First-principles data

interstitial Cu in amorphous Ta39Al14N47, relaxed from the largest voids, mean over sites / DFT-r2SCAN (remark: this method missed its lab check; a learned potential made the glass; an estimate, as the glass settled further at some sites; single hops understate the barrier to diffusion) / solution energy at the easiest hop's saddle (against bulk Cu) 2.63 eV
interstitial Si in amorphous TaC, relaxed from the largest voids, mean over sites / DFT-r2SCAN (remark: this method missed its lab check; a learned potential made the glass; the glass settled further at some sites; an estimate, as the glass settled further at some sites; single hops understate the barrier to diffusion) / solution energy at the easiest hop's saddle (against bulk Si) 1.83 eV
interstitial La in amorphous Zr41Si11N48, relaxed from the largest voids, mean over sites / PBEsol on r2SCAN geometries (remark: the same calculation in r2SCAN missed its lab check; a learned potential made the glass; other atoms move most in some hops; an estimate, as the glass settled further at some sites; single hops understate the barrier to diffusion) / solution energy at the easiest hop's saddle (against bulk La) 1.12 eV
an extra K atom in amorphous Ru80P20, relaxed from the largest voids, mean over sites / RPBE on r2SCAN geometries (remark: not checked against measurements; a learned potential made the glass; a lower path may be missing) / solution energy at the easiest hop's saddle (against bulk K) 5.90 eV
interstitial V in amorphous TaC, relaxed from the largest voids, mean over sites / PBEsol on r2SCAN geometries (remark: the same calculation in r2SCAN missed its lab check; a learned potential made the glass; an estimate, as the glass settled further at some sites; the glass settled further at some sites; single hops understate the barrier to diffusion) / solution energy at the easiest hop's saddle (against bulk V) 0.18 eV
an extra Mg atom in amorphous Ti35Al15N50, relaxed from the largest voids, mean over sites / PBEsol on r2SCAN geometries (remark: the same calculation in r2SCAN missed its lab check; a learned potential made the glass; an estimate, as the glass settled further at some sites; single hops understate the barrier to diffusion) / solution energy at the easiest hop's saddle (against bulk Mg) 1.23 eV